monoclinic BaBS3 [P21/c, monoclinic]
functional: diffusion Monte Carlo on cohesion (with LDA's fixed nodes, against r2SCAN)
correction by diffusion Monte Carlo to the cohesive energy: -0.10 eV per atom

CsCl-type AuZn (110)
functional: r2SCAN
work function: 4.84 eV

tetragonal BaNi8As4 [I4/m, tetragonal]
functional: r2SCAN+DMFT at 600 K with a fixed double counting
magnetic ions' share of the states at the poorer edge of the gap by DMFT, taken as 0 if there is no gap or a wide band sets it: 0.00 %

orthorhombic AgInTeSe [I212121, orthorhombic]
functional: r2SCAN+rVV10
energy of formation: -0.40 eV/atom

rhombohedral ZnGaPS [R3m, rhombohedral]
functional: r2SCAN+rVV10
energy of formation: -0.72 eV/atom

epsilon-Ti2N (111)
functional: r2SCAN
surface energy: 2.49 J/m2

Ta2Be [I4/mcm], (110) surface
functional: r2SCAN
surface energy: 3.15 J/m2

tetragonal LiHg2GaS4 [I-42m, tetragonal]
functional: r2SCAN+rVV10
shear modulus: 17 GPa
Young's modulus: 46 GPa

tetragonal Ta3Ga2 [P4/mbm, tetragonal]
functional: r2SCAN
bulk modulus: 201 GPa

HfNbC2 [R-3m]
functional: r2SCAN
shear modulus: 208 GPa
Young's modulus: 500 GPa

orthorhombic Mo2CoB2 [Immm, orthorhombic]
functional: r2SCAN
bulk modulus: 327 GPa

LiSrP [P63/mmc]
functional: r2SCAN
bulk modulus: 48 GPa